DFT results

rubidium gadolinium oxide RbGdO<sub>2</sub> (R-3m), (11-20)-oriented surface, slab thickness = 3.5 Å by HSE06 → ionization potential (IP) 4.23 eV